DFT (PBEsol) predicts that the band of the rock of NH2 bonded to Si (5 modes per cell) at the reacting site before the step Ru(dmbd)(CO)3 → Ru(dmbd)(CO)2* + CO (dmbd = 2,3-dimethylbutadiene) on (0001) surface of β-Si3N4 bearing 6.0 NH2 and 6.0 NH per square nanometer (1.5 nm² cell) (remark: not checked against measurements) has an integrated IR absorption intensity per cell, polarised along the surface normal of 4.0 km/mol.
DFT (PBEsol) gives the band of the N-C stretch of CH3 bonded to N (mixed with the N-C stretch of CH2 bonded to C and N; the higher in wavenumber of 2 such; 3 modes per cell) at the reacting site after the step O-H* + Hf(NEtMe)4 → O-Hf(NEtMe)3* + HNEtMe on Ge(100)-(2×1) surface made up of H–Ge–Ge–OH dimers with all OH groups on one side of the row (1.3 nm² cell) (remark: not checked against measurements; the product may have lower forms) an integrated IR absorption intensity per cell, polarised along the surface normal of 34 km/mol.
DFT (PBEsol) predicts that the band of the S-H stretch of weakly hydrogen-bonded SH2 bonded to Zn (the lower in wavenumber of 2 such; one mode per cell) at the reacting site after the step S-H* + MoO2Cl2 → S-MoO2Cl* + HCl on H2S-covered zinc-blende ZnS(110) (one molecule per topmost Zn, degree of dissociation into SH and H equal to 1/3) (1.2 nm² cell) (remark: not checked against measurements; the product may have lower forms; rough, from few k-points) has an IR intensity per cell summed over both in-plane directions of 3100 km/mol.
rev-vdW-DF2 gives the band of the umbrella of CH3 bonded to three Ru (one mode per cell) at the reacting site after the step AlMe2(OiPr) → AlMe(OiPr)* + Me* on bare ruthenium (0001) substrate (1.0 nm² cell) (remark: not checked against measurements; the product may have lower forms) an integrated IR absorption intensity per cell, polarised along the surface normal of 10 km/mol.
r²SCAN+rVV10 gives the band of the bend of CH bonded to two C and Hf (the 5th highest in wavenumber of 5 such; 3 modes per cell) at the reacting site after the step O-Hf(C5H5)(NMe2)(OH)* + H2O → O-Hf(C5H5)(OH)2* + HNMe2 (earlier: HfCp(NMe2)3 binds at O-H and loses NMe2 as HNMe2, then H2O replaces the grafted group's NMe2 with OH, releasing HNMe2) on α-cristobalite SiO2(101) with 4.9 single silanols per nm² (1.6 nm² cell) (remark: not checked against measurements; the product may have lower forms) an integrated IR absorption intensity per cell, polarised along the surface normal of 74 km/mol.
r²SCAN+rVV10 predicts that the band of the bend of OH bonded to Al and Hf (the higher in wavenumber of 2 such; one mode per cell) at the reacting site after the step O-H* + AlEt3 → O-AlEt2* + C2H6 on hydroxylated monoclinic HfO2(-111) slab carrying 2.3 bridging and 2.3 terminal OH groups per square nanometer (1.3 nm² cell) (remark: not checked against measurements; the product may have lower forms) has an integrated IR absorption intensity per cell, polarised along the surface normal of 67 km/mol.
r²SCAN+rVV10 predicts that the band of the antisymmetric Si-H stretch of SiH3 bonded to Ge (4 modes per cell) at the reacting site after the step Si2H6(g) → SiH3* + SiH3* (at neighbouring atoms of two dimers in one row (bare Ge and bare Ge)) on Si(001)-(2×1) surface terminated with hydrogen except at the reaction site (2.4 nm² cell) (remark: not checked against measurements; the product may have lower forms) has an integrated IR absorption intensity per cell, polarised along the surface normal of 23 km/mol.
rev-vdW-DF2 gives the band of the bend of CH bonded to two C, Ir and Ru (the 3rd highest in wavenumber of 3 such; 2 modes per cell) at the reacting site after the step Ru(EtCp)2 → C14H17Ru* + H* (Ru(EtCp)2 dissociates at a C-H bond of an ethyl's CH3) on bare iridium (111) substrate (1.0 nm² cell) (remark: not checked against measurements; the product may have lower forms) an integrated IR absorption intensity per cell, polarised along the surface normal of 120 km/mol.